Q: What does transition-state theory on optB88-vdW//r²SCAN+rVV10 (no better than guessing on published processes) give for the initial uptake of tricarbonyl(trimethylenemethane)ruthenium after the inhibitor aniline (100 Pa; a full layer wherever it stays) on clean Ru(0001) slab versus a β-Si3N4(0001) slab with mixed termination (6.0 OH + 6.0 NH per nm²) (gas-phase precursor at a pressure of 10 Pa) (remark: r2SCAN+rVV10 missed its lab check on sticking probabilities; first steps on ideal surfaces, not a film's selectivity; the slab has a lower form; this approach missed its lab check on selectivity; uptake on Ru(0001) may be too high; uptake on hydroxylated Si3N4 may be too low)?
A: The orders of magnitude in uptake-rate ratio, Ru(0001) over hydroxylated Si3N4, at 150 °C is 12.8.